ωB97M-V//r2SCAN+rVV10 predicts that Pt(MeCp)Me3 adsorbed on hydroxylated monoclinic HfO2(-111), with 2.3 terminal OH, 2.3 bridging OH and 2.3 H2O per nm² (undissociated, 0.76 molecules/nm²) (remark: not checked against measurements) has an adsorption energy, defined as E(adsorbate/surface) − E(surface) − E(free adsorbate) of -0.86 eV.
r2SCAN+rVV10 gives COF2 adsorbed on bare Cu(111) (coverage 1.14 per nm², intact) (remark: this method missed its lab check) an adsorption energy, defined as E(adsorbate/surface) − E(surface) − E(free adsorbate) of -0.26 eV.